crystal & case & functional & remark & result & lab value \\
\hline
orthorhombic Bi₂TeO₅(100)/cubic GaAs(100) junction, fit 2 & - & r2SCAN+rVV10 & - & work of separation 0.635 J/m²; shortest distance across 1.95 Å; interface dipole -1.18 eV & - \\
trigonal Zr₅Te₆(101̄1)/cubic ZnTe(110) junction & - & r2SCAN+rVV10 & - & shortest distance across 2.60 Å; interface dipole 0.0368 eV & - \\
Os/Ge(001) metal-semiconductor junction & - & r2SCAN with HSE06 band edges & - & electron barrier 0.592 eV; hole barrier 0.0606 eV & Os on Ge: Schottky barrier for electrons 0.4 eV (300 K, n-type, highest reported value) \\
orthorhombic MgSiN₂(010)/tetragonal Li₂CN₂(101) junction & - & r2SCAN+rVV10 & - & work of separation 1.12 J/m²; shortest distance across 1.87 Å; interface dipole 1.21 eV & - \\
C2/m NbAs2(20-1) on P-4m2 HgCdTe2(001) [zincblende (100)] & - & r2SCAN+rVV10 & - & shortest distance across 2.81 Å; interface dipole 0.427 eV & - \\
tetragonal ZnF₂(110) grown on rhombohedral RbErS₂(0001), fit 3 & - & r2SCAN+rVV10 with HSE06 band edges & 4f levels left out & valence offset (film less substrate) -5.54 eV; conduction offset (film less substrate) -2.54 eV & - \\
chalcopyrite MgSiAs₂ & (110) facet & r2SCAN+rVV10 & - & ionization potential 5.49 eV & - \\
F-43m ScNiSb(110) on Fm-3m Mg2Si(110) & - & r2SCAN+rVV10 & - & work of separation 2.02 J/m²; shortest distance across 2.44 Å; interface dipole 0.344 eV & - \\